[DFT-LDA] Ga2AlBi3 (Pmm2) (remark: doubtful: it includes the strain energy of another functional's geometry): formation energy per atom = 0.1 eV/atom
[r²SCAN] W3Mn (Cmmm): formation energy per atom = 0.1 eV/atom
[rVV10] Sn3GeSe8 (P2/m): formation energy per atom = -0.2 eV/atom
[GGA-PBEsol] Lu2SbTe (R3m): formation energy per atom = -1.1 eV/atom
[HSE] LaTiPt2Zn (I-4m2): formation energy per atom = -0.9 eV/atom
[PBEsol+D3(BJ)] K2HgTe2 (I4/mmm): formation energy per atom = -0.6 eV/atom
[GGA-PBEsol] Rb2InLaS4 (P2/m): formation energy per atom = -1.4 eV/atom
[GGA-PBEsol] SrRh2Sb2 (P3221): formation energy per atom = -0.6 eV/atom
[vdW-DF3-opt2] Nb2B (R-3m): formation energy per atom = -0.2 eV/atom
[DFT-LDA] TaMo2 (P4/nmm) (remark: doubtful: it includes the strain energy of another functional's geometry): formation energy per atom = -0.1 eV/atom
[HSE] CuIn2 (P4/mmm): formation energy per atom = 0.0 eV/atom
[r2SCAN+rVV10] CdSn3O4 (Amm2): formation energy per atom = -1.3 eV/atom